Calculated properties

At the r2SCAN meta-GGA level, MgPd2Cu2 (C2/m) shows a volume-normalized absorption cross section of a small nanosphere in water (400–700 nm) of 23 μm²/μm³ and a volume-normalized absorption cross section of a small nanosphere in water (700–1350 nm) of 5.6 μm²/μm³.